Q: What does r2SCAN+U give for CuInVO5 (space group P21/c)?
A: The E_f is -1.86 eV/atom.

Task: estimate the r2SCAN+rVV10 result for monoclinic NaUBr₆ (space group C2/c).
Answer: E_f -1.53 eV/atom